Simulation summary

monoclinic OsBaO$_{4}$Br in No. 12 by r²SCAN+rVV10 -> E$_{f}$ -1.7 eV atom⁻¹
La2NiAl in R3m by r²SCAN -> E$_{f}$ -0.3 eV atom⁻¹
cubic ZnBa$_{4}$ in No. 221 by r²SCAN -> E$_{f}$ 0.0 eV atom⁻¹
tetragonal ZnPt$_{6}$Mo in No. 123 by r²SCAN -> E$_{f}$ -0.4 eV atom⁻¹
monoclinic AmAg$_{5}$Ra$_{2}$S$_{6}$ in No. 12 by r²SCAN -> E$_{f}$ -1.1 eV atom⁻¹
tetragonal ScBi$_{2}$O$_{4}$F in No. 123 by r²SCAN -> E$_{f}$ -2.3 eV atom⁻¹
triclinic C$_{12}$H$_{13}$NO$_{6}$ in No. 2 by r²SCAN+rVV10 -> E$_{f}$ -0.5 eV atom⁻¹
YTaB4 in P6/mmm by r²SCAN -> E$_{f}$ -0.8 eV atom⁻¹
rhombohedral V$_{17}$Zr$_{2}$ in No. 166 by r²SCAN -> E$_{f}$ 0.1 eV atom⁻¹
Cs3K(TeO3)2 in P-3m1 by r²SCAN+rVV10 -> E$_{f}$ -1.7 eV atom⁻¹
HfMnRuRh in F-43m by r²SCAN -> E$_{f}$ -0.6 eV atom⁻¹
trigonal NpGaCsBr$_{6}$ in No. 149 by r²SCAN+U -> E$_{f}$ -1.5 eV atom⁻¹
Gd4N2SeS2 in C2/m by r²SCAN -> E$_{f}$ -2.1 eV atom⁻¹
monoclinic RhCe$_{4}$Br$_{5}$ in No. 12 by r²SCAN+U -> E$_{f}$ -1.7 eV atom⁻¹
Rb2Y2USe6 in C2/m by r²SCAN+rVV10 -> E$_{f}$ -1.9 eV atom⁻¹
MgCu14Si in Amm2 by r²SCAN -> E$_{f}$ 0.0 eV atom⁻¹
V6MnFe in I4/mmm by r²SCAN -> E$_{f}$ -0.1 eV atom⁻¹
orthorhombic PdIrHf$_{2}$ in No. 63 by r²SCAN -> E$_{f}$ -0.9 eV atom⁻¹
tetragonal IrRh$_{9}$Mn$_{2}$ in No. 123 by r²SCAN -> E$_{f}$ -0.2 eV atom⁻¹
Pd2PtZn in P4/mmm by r²SCAN -> E$_{f}$ -0.3 eV atom⁻¹
Ag2PbCdCl6 in R-3 by r²SCAN+rVV10 -> E$_{f}$ -1.1 eV atom⁻¹
Na2GeOSe2 in Cmc21 by r²SCAN -> E$_{f}$ -1.2 eV atom⁻¹
monoclinic Sn$_{4}$Y$_{3}$Sr$_{2}$ in No. 14 by r²SCAN -> E$_{f}$ -0.9 eV atom⁻¹
monoclinic K$_{4}$O$_{6}$ in No. 9 by r²SCAN -> E$_{f}$ -1.0 eV atom⁻¹ [experiment: K2O3 (phase not stated): formation enthalpy = -523 kJ/mol, or -1.08 eV/atom (298.15 K)]
monoclinic C$_{3}$H$_{8}$NNaO$_{6}$S in No. 14 by r²SCAN+rVV10 -> E$_{f}$ -0.9 eV atom⁻¹
monoclinic PdNi$_{3}$Hg$_{3}$O$_{8}$ in No. 12 by r²SCAN+U -> E$_{f}$ -0.8 eV atom⁻¹
triclinic C$_{3}$H$_{10}$CaCl$_{2}$N$_{2}$O$_{4}$ in No. 2 by r²SCAN+rVV10 -> E$_{f}$ -1.0 eV atom⁻¹
cubic BaRb$_{6}$Br$_{8}$ in No. 225 by r²SCAN+rVV10 -> E$_{f}$ -2.1 eV atom⁻¹
Ho2Si4CN6 in P21/c by r²SCAN -> E$_{f}$ -1.4 eV atom⁻¹
monoclinic Li$_{4}$GeIrO$_{6}$ in No. 5 by r²SCAN -> E$_{f}$ -1.8 eV atom⁻¹
monoclinic Mn$_{8}$Ca$_{7}$SrO$_{23}$ in No. 6 by r²SCAN+U -> E$_{f}$ -2.5 eV atom⁻¹
orthorhombic Sn$_{5}$Rh$_{3}$Li in No. 57 by r²SCAN -> E$_{f}$ -0.5 eV atom⁻¹